## tantalum boride Ta<sub>3</sub>B<sub>2</sub> in P4/mbm, (111) top surface, current along [10-1], single crystal with fully diffuse surfaces
r2SCAN + a Boltzmann size-effect model results
remark: not checked against measurements; its bulk resistivity comes from a calculation that missed its lab check
ρ(295 K) of a square wire, w = h = 5 nm: 44.0 uOhm cm
ρ(295 K) of a square wire, w = h = 10 nm: 27.1 uOhm cm
ρ(295 K) of a square wire, w = h = 20 nm: 18.4 uOhm cm